Calculations on ordered Hf0.5Ti0.5Ru (space group Fm-3m) (+2.4% biaxial strain in the (001) plane, other dimensions held) with SevenNet-0 (machine-learned potential) (remark: without LO-TO splitting) yield a top zone-centre optical mode of 153 cm^-1.
Calculations on SrLi2SiSSe3 (space group Cm) with MACE-MPA-0 (machine-learned potential) yield a lowest zone-center optical phonon frequency (negative if imaginary) of 72.11 cm^-1.
Calculations on w-boron nitride (space group P6_3mc) (+2.4% uniaxial strain along [11-20], other dimensions held) with r2SCAN meta-GGA yield a nearest-neighbor distance averaged over all atoms of 1.565 Å, a shortest B–X distance (X in the first shell) of 1.565 Å and a maximum first-shell bond length around boron of 1.586 Å.
With GFN1-xTB (tight binding), we obtain for 3R graphite (carbon) (+2% uniaxial strain along [11-20], other dimensions held) a calculated VBM–CBM gap of 0.0 eV. In the lab, unstrained C (diamond, Fd-3m) shows a band gap of 5.4 eV (298 K).
Calculations on BaCuGa (space group P4/nmm) with GGA-PBEsol (remark: without LO-TO splitting) yield a top zone-centre optical mode of 196 cm^-1.
Calculations on ordered Mg0.5Cd0.5I (space group P6_3/mmc) with r2SCAN meta-GGA yield a hole effective mass (harmonic mean over directions) of 0.710 m₀.
With GW (G0W0@PBEsol), we obtain for zinc-blende BeS (space group F-43m) (+2% biaxial strain in the (110) plane, other dimensions held) a calculated VBM–CBM gap of 4.4 eV. Experimentally, unstrained BeS (F-43m) has a band gap of 5.5 eV.
Calculations on In2Ga3P4As (space group R3m) with GGA-PBEsol yield a calculated direct gap Eg,dir of 0.233 eV.
With HSE06 hybrid DFT, we obtain for Na2InGaH4 (space group Amm2) a lowest zone-center optical phonon frequency (negative if imaginary) of -47.18 cm^-1.
With GGA-PBEsol, we obtain for InAl2P2Sb (space group Imm2) a bulk modulus B of 68 GPa.
Calculations on MgLaNS (space group P4/mmm) with LAK yield an effective mass of electrons of 0.32 m₀.
Calculations on pyrochlore lutetium titanate (space group Fd-3m) (+1% biaxial strain in the (001) plane, other dimensions held) with GGA-PBEsol (remark: without LO-TO splitting) yield a top zone-centre optical mode of 771 cm^-1.